DFT results

crystal	system	theory	remark	grafting energy per additional molecule between grafting densities of 3.64 and 4.55 nm⁻² (negative = favourable) [eV]	grafting energy per additional molecule between grafting densities of 4.55 and 5.21 nm⁻² (negative = favourable) [eV]
bare Cu(111)	ordered monolayer of the sulfonic acid C6H6O3S (R-SO3H → RSO3* + ½ H2, R = phenyl)	optB88-vdW on rev-vdW-DF2 geometries	not checked against measurements; a small difference, which magnifies errors	-2.0	2.7